HSE06-D3(BJ)//r2SCAN+rVV10 run on hydroxylated monoclinic HfO2(-111), with 2.3 terminal OH and 2.3 bridging OH per nm², reaction O-H* + HfCl4 → O-HfCl3* + HCl at a full inhibitor layer of (dimethylamino)trimethylsilane (bound by SiMe3(NMe2) + H* → SiC3H9* + C2H7N; 3.1 per nm²), 1.31 nm² cell (remark: not checked against measurements; other bonds change too) finished: reaction energy (from the separated reactants to the separated products) = 0.31 eV